Computed values

CdHgZnTe3 (cadmium mercury zinc telluride) (P3m1), (11-20) face, 6.7 Å slab
functional: r2SCAN
electron affinity: 3.8 eV

ordered In0.8Al0.2P0.4Sb0.6 (Cm), (010) face, 6.5 Å slab
functional: PBEsol
electron affinity: 4.6 eV

ordered In0.5Ga0.5N, (100)-oriented slab, ~8 Å thick ({11-20} of the parent hexagonal lattice), outermost In replaced by Sc
functional: HSE06
electron affinity: 2.7 eV

HgZn2S2Se (R3m), (11-20) face, 3.9 Å slab
functional: HISS
electron affinity: 3.3 eV